Simulation summary

Compound	Case	Method	Remark	Result
aqueous cleavage of the Ge-Ge bond of GeH3-GeH3 (a cluster model of germanium) by HF2⁻	adduct-free direct alternative to the lowest reaction path identified, at 1 M etchant with 3 more explicit waters	ωB97M-V/SMD//B3LYP-D4	this method missed its lab check; rough, as a constrained structure stands in for a saddle; ωB97M-V's barriers for Ge and SiGe are far above those from measured etch rates	Gibbs energy barrier at 25 °C (largest rise from the reactants or any minimum reached first) 145.5 kJ/mol
the aqueous cleavage of the Ge-Sn bond of GeH2(OH)-SnH3 (a cluster model of GeSn) by HF	3 further explicit waters, etchant at 1 mol/L, an alternative to the lowest path found, associative path	LC-ωPBE-D3(BJ)/SMD//B3LYP-D4	this method missed its lab check; rough, as a constrained structure stands in for a saddle	Gibbs energy barrier at 25 °C (largest rise from the reactants or any minimum reached first) 134.9 kJ/mol
aqueous-phase HF attack cleaving the Ta–N linkage of the TaO(OH)2-NHTaO(OH)2 cluster representing an oxidized tantalum nitride surface	3 additional explicit water molecules, 1 M etchant, pathway in which the metal first binds the incoming group	PBE0-D3(BJ)/SMD//B3LYP-D4	this method missed its lab check; B3LYP-D4 and ωB97M-V disagree, so the saddle may be misplaced; a lower path may exist; the metal has fewer neighbors than in many solids, so may react far more easily than its film; the metal may hold too few waters; ωB97M-V's barriers on metals are below measured ones; forms with a further bridge, which can be much lower, were left out	Gibbs energy barrier at 25 °C (largest rise from the reactants or any minimum reached first) 130.7 kJ/mol; log10 of the Eyring rate per bond in s⁻¹ (25 °C, 1 mol/L of etchant) -10.1
Si–Ge bond cleavage in Si(GeH3)(OH)2-GeH3 (a cluster model of SiGe) by F⁻ in aqueous solution	3 additional explicit H₂O, etchant at 1 mol L⁻¹, associative reaction path	LC-ωPBE-D3(BJ)/SMD//B3LYP-D4	this method missed its lab check; ωB97M-V's barriers for Ge and SiGe are far above those from measured etch rates	Gibbs energy barrier at 25 °C (largest rise from the reactants or any minimum reached first) 49.9 kJ/mol; log10 of the Eyring rate per bond in s⁻¹ (25 °C, 1 mol/L of etchant) 4.1
breaking of the silicon–silicon bond in Si(SiH3)(OH)2-SiH3 (a molecular model of silicon) by the F⁻ anion with the NH4⁺ cation in water	3 additional explicit water molecules, 1 M preassociated etchant, associative pathway	r²SCAN-D4/SMD//B3LYP-D4	this method missed its lab check	Gibbs energy barrier at 25 °C (largest rise from the reactants or any minimum reached first) 45.2 kJ/mol; log10 of the Eyring rate per bond in s⁻¹ (25 °C, 1 mol/L of preassociated etchant) 4.9
the aqueous cleavage of the Si-O bond of Si(OSiH3)F2-OSiH3 (a cluster model of SiO2) by water (helped by NH3)	3 further explicit waters, etchant at 1 mol/L, associative path	PBE0-D3(BJ)/SMD//B3LYP-D4	this method missed its lab check	Gibbs energy barrier at 25 °C (largest rise from the reactants or any minimum reached first) 54.5 kJ/mol; log10 of the Eyring rate per bond in s⁻¹ (25 °C, 1 mol/L of etchant) 3.2
the aqueous oxidation of the Si-H bond of Si(GeH3)(SiH3)(OH)-H (a cluster model of SiGe) by HO2⁻	3 further explicit waters, etchant at 1 mol/L, multistep oxidation	ωB97M-V/C-PCM//B3LYP-D4	this method missed its lab check	Gibbs energy barrier at 25 °C (largest rise from the reactants or any minimum reached first) 60.3 kJ/mol; log10 of the Eyring rate per bond in s⁻¹ (25 °C, 1 mol/L of etchant) 2.2
aqueous cleavage of the Si-O bond of Si(OSi(OH)3)F2-OSi(OH)3 (a cluster model of SiO2) by water	associative reaction in pure water with 3 more waters included explicitly, alternative to the lowest route found	ωB97M-V/C-PCM//B3LYP-D4	this method missed its lab check	Gibbs energy barrier at 25 °C (largest rise from the reactants or any minimum reached first) 43.7 kJ/mol
Ge–O bond cleavage in GeH2(SiH3)-OH (a cluster model of SiGe) by H3PO4 in aqueous solution	microsolvated by 3 extra waters, 1 mol/L etchant, associative route, not the most favorable path found	ωB97M-V/SMD//B3LYP-D4	this method missed its lab check; rough, as a constrained structure stands in for a saddle	Gibbs energy barrier at 25 °C (largest rise from the reactants or any minimum reached first) 60.8 kJ/mol
the aqueous cleavage of the Ge-Si bond of GeH3-SiH3 (a cluster model of SiGe) by F⁻	3 further explicit waters, etchant at 1 mol/L, an alternative to the lowest path found, direct path with no adduct	r²SCAN-D4/SMD//B3LYP-D4	this method missed its lab check; ωB97M-V's barriers for Ge and SiGe are far above those from measured etch rates	Gibbs energy barrier at 25 °C (largest rise from the reactants or any minimum reached first) 168.5 kJ/mol
HF-induced splitting of the Si–N bond in a water-solvated silicon nitride cluster (Si(NH2)3-NHSi(NH2)3)	microsolvated by 3 extra waters, 1 mol/L etchant, associative route, not the most favorable path found	ωB97M-V/C-PCM//B3LYP-D4	this method missed its lab check; ωB97M-V's Si-N barriers are far below those from measured etch rates	Gibbs energy barrier at 25 °C (largest rise from the reactants or any minimum reached first) 63.7 kJ/mol
oxidation of the Si-Si linkage in Si(SiH3)F2-SiH3 (a molecular model of silicon) in aqueous media with H2O2 as the oxidant	1 M etchant, +3 explicit H2O, multi-step oxidation	PBE0-D3(BJ)/SMD//B3LYP-D4	this method missed its lab check	Gibbs energy barrier at 25 °C (largest rise from the reactants or any minimum reached first) 53.1 kJ/mol; log10 of the Eyring rate per bond in s⁻¹ (25 °C, 1 mol/L of etchant) 3.5
the aqueous cleavage of the Si-Br bond of Si(SiH3)3-Br (a cluster model of silicon after a halogen's etch) by HO2⁻ (keeping its O-O bond)	3 further explicit waters, etchant at 1 mol/L, an alternative to the lowest path found, associative path	ωB97M-V/C-PCM//B3LYP-D4	this method missed its lab check; rough, as a constrained structure stands in for a saddle	Gibbs energy barrier at 25 °C (largest rise from the reactants or any minimum reached first) 27.5 kJ/mol
reaction of the OH⁻ anion with GaCl2(H2O)–PH2 (model compound for GaP) that cleaves the Ga–P linkage in water	3 further explicit waters, etchant at 1 mol/L, an alternative to the lowest path found, hydrolysis	LC-ωPBE-D3(BJ)/SMD//B3LYP-D4	this method missed its lab check; the metal has fewer neighbors than in many solids, so may react far more easily than its film; the metal may hold too few waters; ωB97M-V's barriers on metals are below measured ones	Gibbs energy barrier at 25 °C (largest rise from the reactants or any minimum reached first) 96.8 kJ/mol
H3PO4-induced splitting of the Si–N bond in a water-solvated silicon nitride cluster (Si(OH)3-NH2)	1 further explicit water, etchant at 1 mol/L, associative path	ωB97M-V/C-PCM//B3LYP-D4	this method missed its lab check; ωB97M-V's Si-N barriers are far below those from measured etch rates	Gibbs energy barrier at 25 °C (largest rise from the reactants or any minimum reached first) 17.7 kJ/mol; log10 of the Eyring rate per bond in s⁻¹ (25 °C, 1 mol/L of etchant) 9.7
attack of HF2⁻, accompanied by NH4⁺, that cleaves the Hf–O bond of Hf(OH)3-OHf(OH)3 (a molecular model of HfO2) in water	3 additional H2O treated explicitly, pre-associated etchant at 1 mol dm⁻³, initial addition of the new group to the metal as an alternative to the lowest route found	r²SCAN-D4/SMD//B3LYP-D4	this method missed its lab check; the metal has fewer neighbors than in many solids, so may react far more easily than its film; the metal may hold too few waters; ωB97M-V's barriers on metals are below measured ones; forms with a further bridge, which can be much lower, were left out	Gibbs energy barrier at 25 °C (largest rise from the reactants or any minimum reached first) 83.2 kJ/mol
reaction of the HF2⁻ anion with In(OH)F(H2O)–NHIn(OH)2(H2O) (model compound for InN) that cleaves the In–N linkage in water	3 additional explicit water molecules, 1 M etchant, pathway in which the metal first binds the incoming group	ωB97M-V/C-PCM//B3LYP-D4	this method missed its lab check; the metal has fewer neighbors than in many solids, so may react far more easily than its film; the metal may hold too few waters; ωB97M-V's barriers on metals are below measured ones; forms with a further bridge, which can be much lower, were left out	Gibbs energy barrier at 25 °C (largest rise from the reactants or any minimum reached first) 78.1 kJ/mol; log10 of the Eyring rate per bond in s⁻¹ (25 °C, 1 mol/L of etchant) -0.9
rupture of the B–O linkage in [B(OH)3-OSiH3]⁻, a molecular cluster model of borosilicate glass, on reaction with OH⁻ under aqueous conditions	with 3 extra water molecules treated explicitly, 1 mol L⁻¹ etchant, via a dissociative pathway	ωB97M-V/SMD//B3LYP-D4	this method missed its lab check; continuum solvation is poor at so high a charge	Gibbs energy barrier at 25 °C (largest rise from the reactants or any minimum reached first) 58.9 kJ/mol; log10 of the Eyring rate per bond in s⁻¹ (25 °C, 1 mol/L of etchant) 2.5; log10 of the second-order Eyring rate constant per bond in L mol⁻¹ s⁻¹ (25 °C, dilute limit) 2.5
the aqueous oxidation of the Si-Si bond of Si(SiH3)(SnH3)(OH)-SiH3 (a cluster model of SiGeSn) by HO2⁻	3 further explicit waters, etchant at 1 mol/L, multistep oxidation	ωB97M-V/C-PCM//B3LYP-D4	this method missed its lab check; a lower path may exist	Gibbs energy barrier at 25 °C (largest rise from the reactants or any minimum reached first) 50.4 kJ/mol; log10 of the Eyring rate per bond in s⁻¹ (25 °C, 1 mol/L of etchant) 4.0
the aqueous cleavage of the Si-O bond of SiF3-OSiH3 (a cluster model of SiO2) by H3PO4	3 further explicit waters, etchant at 1 mol/L, associative path	r²SCAN-D4/SMD//B3LYP-D4	this method missed its lab check	Gibbs energy barrier at 25 °C (largest rise from the reactants or any minimum reached first) 42.1 kJ/mol; log10 of the Eyring rate per bond in s⁻¹ (25 °C, 1 mol/L of etchant) 5.4
reaction of the OH⁻ anion with GeH2(OH)–TeGeH3 (model compound for GeTe) that cleaves the Ge–Te linkage in water	3 extra explicit H2O, [etchant] = 1 M, direct route, no adduct	r²SCAN-D4/SMD//B3LYP-D4	this method missed its lab check	Gibbs energy barrier at 25 °C (largest rise from the reactants or any minimum reached first) 41.9 kJ/mol; log10 of the Eyring rate per bond in s⁻¹ (25 °C, 1 mol/L of etchant) 5.5
Si–O bond cleavage in SiF3-OSiH3 (SiO2 cluster model) by HF with acetic acid in aqueous solution	associative mechanism, not the lowest pathway located, 3 additional explicit waters, preformed etchant complex at 1 mol/L	r²SCAN-D4/SMD//B3LYP-D4	this method missed its lab check	Gibbs energy barrier at 25 °C (largest rise from the reactants or any minimum reached first) 27.6 kJ/mol
bond-breaking attack by aqueous F⁻, with NH4⁺ present, on the Si–O bond of the low-k SiOCH model cluster Si(CH3)(OH)2–OSiH3	3 additional explicit water molecules, 1 M preassociated etchant, associative pathway	ωB97M-V/C-PCM//B3LYP-D4	this method missed its lab check	Gibbs energy barrier at 25 °C (largest rise from the reactants or any minimum reached first) 65.1 kJ/mol; log10 of the Eyring rate per bond in s⁻¹ (25 °C, 1 mol/L of preassociated etchant) 1.4
splitting of the silicon–nitrogen bond of Si(NH2)2-NH in the Si(NH2)2NH(SiH2NH)3 ring, a molecular model of silicon nitride, on reaction with HF in water	3 additional explicit H₂O, etchant at 1 mol L⁻¹, associative reaction path	r²SCAN-D4/SMD//B3LYP-D4	this method missed its lab check; probably overstates the barrier, as another protonated group would leave first; ωB97M-V's Si-N barriers are far below those from measured etch rates	Gibbs energy barrier at 25 °C (largest rise from the reactants or any minimum reached first) 52.8 kJ/mol; log10 of the Eyring rate per bond in s⁻¹ (25 °C, 1 mol/L of etchant) 3.5
Ge–O bond cleavage in GeCl2(OH)-OGeH3 (a cluster model of GeO2) by F⁻ in aqueous solution	3 additional explicit H₂O, etchant at 1 mol L⁻¹, associative reaction path	LC-ωPBE-D3(BJ)/SMD//B3LYP-D4	this method missed its lab check	Gibbs energy barrier at 25 °C (largest rise from the reactants or any minimum reached first) 43.9 kJ/mol; log10 of the Eyring rate per bond in s⁻¹ (25 °C, 1 mol/L of etchant) 5.1
Si–C bond cleavage by aqueous OH⁻ in the low-k organosilicate cluster model Si(CH3)3-CH3	3 extra explicit H2O, [etchant] = 1 M, direct route, no adduct	LC-ωPBE-D3(BJ)/SMD//B3LYP-D4	this method missed its lab check; B3LYP-D4 and ωB97M-V disagree, so the saddle may be misplaced	Gibbs energy barrier at 25 °C (largest rise from the reactants or any minimum reached first) 191.2 kJ/mol; log10 of the Eyring rate per bond in s⁻¹ (25 °C, 1 mol/L of etchant) -20.7
aqueous-phase reaction Si(SiH3)(SnH3)(OH)-SiH3 + F⁻ (Si–Si cleavage, SiGeSn cluster model)	3 additional explicit H₂O, etchant at 1 mol L⁻¹, associative reaction path	ωB97M-V/C-PCM//B3LYP-D4	this method missed its lab check	Gibbs energy barrier at 25 °C (largest rise from the reactants or any minimum reached first) 62.6 kJ/mol; log10 of the Eyring rate per bond in s⁻¹ (25 °C, 1 mol/L of etchant) 1.8
the aqueous oxidation of the Ge-Si bond of GeH2(SiH3)-SiH3 (a cluster model of SiGe) by Cl2	3 further explicit waters, etchant at 1 mol/L, one-step oxidation	r²SCAN-D4/SMD//B3LYP-D4	this method missed its lab check; ωB97M-V's barriers for Ge and SiGe are far above those from measured etch rates	Gibbs energy barrier at 25 °C (largest rise from the reactants or any minimum reached first) 68.9 kJ/mol; log10 of the Eyring rate per bond in s⁻¹ (25 °C, 1 mol/L of etchant) 0.7
Si-H bond cleavage in Si(GeH3)(SiH3)2-H (SiGe cluster model) by aqueous OH⁻	3 additional explicit H₂O, etchant at 1 mol L⁻¹, associative reaction path	ωB97M-V/C-PCM//B3LYP-D4	this method missed its lab check	Gibbs energy barrier at 25 °C (largest rise from the reactants or any minimum reached first) 70.1 kJ/mol; log10 of the Eyring rate per bond in s⁻¹ (25 °C, 1 mol/L of etchant) 0.5
Ti–O bond cleavage in TiF3-OTi(OH)3 (a cluster model of TiO2) by HCl in aqueous solution	route starting with metal binding of the new group, in 1 M pre-associated etchant with 3 extra explicit solvent waters	ωB97M-V/SMD//B3LYP-D4	this method missed its lab check; the metal has fewer neighbors than in many solids, so may react far more easily than its film; the metal may hold too few waters; ωB97M-V's barriers on metals are below measured ones; forms with a further bridge, which can be much lower, were left out	Gibbs energy barrier at 25 °C (largest rise from the reactants or any minimum reached first) 57.4 kJ/mol; log10 of the Eyring rate per bond in s⁻¹ (25 °C, 1 mol/L of preassociated etchant) 2.7
aqueous cleavage of the Si-O bond of Si(CH2SiH3)(OH)2-OSiH3 (a cluster model of a low-k film or a silane's monolayer) by HF	3 additional explicit H₂O, etchant at 1 mol L⁻¹, associative reaction path	ωB97M-V/C-PCM//B3LYP-D4	this method missed its lab check	Gibbs energy barrier at 25 °C (largest rise from the reactants or any minimum reached first) 73.7 kJ/mol; log10 of the Eyring rate per bond in s⁻¹ (25 °C, 1 mol/L of etchant) -0.1
HF-induced splitting of the Si–N bond in a water-solvated silicon nitride cluster (Si(NHSiH3)(OH)2-NHSiH3)	microsolvated by 3 extra waters, 1 mol/L etchant, associative route, not the most favorable path found	PBE0-D3(BJ)/SMD//B3LYP-D4	this method missed its lab check; ωB97M-V's Si-N barriers are far below those from measured etch rates	Gibbs energy barrier at 25 °C (largest rise from the reactants or any minimum reached first) 55.5 kJ/mol